compound	space group	case	method	remark	result
anatase TiO2	-	Na in an interstitial position	DFT-HSE06	a lower state may be missing; this method missed its lab check	highest stable charge 1 e; lowest stable charge 0.00 e
GaAs	-	Li dopant on a Ga site	DFT-HSE06	a further charge may be stable	highest stable charge 0.00 e; lowest stable charge -2 e
substitutional W on the Zr site in freestanding 1T-ZrSe2 monolayer	-	-	DFT-HSE06	-	highest stable charge 1 e; lowest stable charge -1 e
GaN	-	Si dopant on a N site	DFT-HSE06	a further charge may be stable; not checked against measurements	highest stable charge 5 e; lowest stable charge -1 e
α-As2Te3	C2/m	Hf dopant on an As site, 4i site, CN = 6 (Te), mean d = 2.87 Å	DD-RSH-CAM	this method missed its lab check	highest stable charge 1 e; lowest stable charge 0.00 e
2H-MoS2	P6_3/mmc	In dopant on a Mo site	DFT-HSE06	a lower state may be missing; not checked against measurements	highest stable charge 0.00 e
hexagonal BN	-	Pt dopant on a B site	DFT-HSE06	-	highest stable charge 1 e; lowest stable charge -3 e
GeAsSe	Pnna	Si in an interstitial position	DD-RSH-CAM	a further charge may be stable; a charge may not be stable; a lower state may be missing; this method missed its lab check	highest stable charge 4 e